formula & system & functional & remark & result \\
\hline
N dopant at the O site of amorphous Ga-Zn-O with cation ratio Ga:Zn = 1:2 & on O site, pre-defect bond distances 1.89 Å to Ga and 1.96/2.01/2.02 Å to Zn, E$_{C}$ − E$_{F}$ = 0, w.r.t. ½N$_{2}$ and ½O$_{2}$ & DD-PBE0 & a learned potential made the glass; not checked against measurements, and a related check on crystals missed; one site in one model & defect formation energy E^f[X^q] for q = +1 6.01 eV; defect formation energy E^f[X^q] for q = -1 3.31 eV \\
atomic Ru adsorbed on Ru(0001) precovered with 5.9 CO per nm² & slab cell with a surface area of 1.02 nm² & rev-vdW-DF2 & this method missed its lab check on clean surfaces & formation energy referenced to solid Ru 1.61 eV; shift in adsorption energy vs. the clean surface (positive if weaker) 0.27 eV \\
nitrogen vacancy near the Si$_{2}$N$_{2}$O/Si(001) interface & 0.7 Å into the a-Si$_{2}$N$_{2}$O layer from interface 2, bonded to 3 Si, E$_{F}$ at E$_{V}$(Si), reference: N$_{2}$ molecules & HISS & one site in one model; the defect moves or rebonds away from this site; not checked against measurements & E^f (q = +1) 0.70 eV; E^f (q = 0) 2.21 eV; E^f (q = -1) 3.58 eV \\
a-Ga$_{2}$O$_{3}$ with interstitial Cl & E$_{F}$ = E$_{CBM}$, with respect to ½Cl$_{2}$, site geometry at charge -1: chloride ion, d(Cl–Ga) = 2.38 and 2.54 Å & r2SCAN meta-GGA & a learned potential made the glass; not checked against measurements; one site in one model & defect formation energy E^f[X^q] for q = -1 -1.43 eV \\
adsorbed CH$_{2}$C on Al/Rh-terminated RhAl(110) & - & r2SCAN+rVV10//rev-vdW-DF2 & the same calculation in rev-vdW-DF2 missed its lab check & E$_{form}$ using CH$_{4}$ gas and H$_{2}$ gas as references 2.91 eV \\
molecular O$_{2}$ interstitial defect in amorphous InZnO (In/Zn = 1/3) & for E$_{F}$ at the CB minimum and a reservoir of O$_{2}$ gas, at the edge of a void where it settles at charge 0 as triplet O$_{2}$, one O having zero metal coordination and its partner attached to Zn at 2.27 Å & HSE06 hybrid DFT & a learned potential made the glass; not checked against measurements, and a related check on crystals missed; without dispersion; one site in one model; includes a lasting rearrangement of the glass & defect formation energy E^f[X^q] for q = -2 0.34 eV \\
Cp adsorbed on Si-terminated NbSi2(10-12) & - & r2SCAN+rVV10//rev-vdW-DF2 & the same calculation in rev-vdW-DF2 missed its lab check & E$_{form}$ using CH$_{4}$ gas and H$_{2}$ gas as references 5.72 eV \\
Cl interstitial in amorphous In-Ga-Zn-O (In:Ga:Zn = 2:2:1) & for E$_{F}$ at the CB minimum and ½Cl$_{2}$ as the reservoir, at the position where Cl settles at charge -1 as chloride, with bond distances to In of 2.61, 2.62 and 2.90 Å & HSE06 (relaxed in HSE06) & a learned potential made the glass; not checked against measurements; one site in one model & defect formation energy E^f[X^q] for q = -1 -0.52 eV \\